Simulation summary

With PBEsol, we obtain for Pt₂Pd₃Ge₂Sn₃ (P3m1) (at 2 GPa) an atomic volume of 19.4 A^3/atom. Calculations on Ta₃VO₁₀ (Amm2) with PBEsol yield an atomic volume of 16.3 A^3/atom. Calculations on Tl₂AgTiF₆ (Fm-3m) (+0.5% biaxial strain in the (001) plane) with PBE yield an atomic volume of 18.7 A^3/atom. With PBE, we obtain for W₂TeO₉ (Cmmm) an atomic volume of 15.1 A^3/atom.